- Mg4Ir4GaP in C2: DFT (r2SCAN) shear modulus 46 GPa, Young's modulus 122 GPa